Simulation summary

Within r²SCAN, Pb₃HfNb₂O₉ [Cmmm] is found to have a formation energy of -2.41 eV/atom.
Cs₂VPbBr₆ [Fm3̄m] was studied in LAK (remark: doubtful: it includes the strain energy of another functional's geometry), where its formation energy equals -1.72 eV/atom.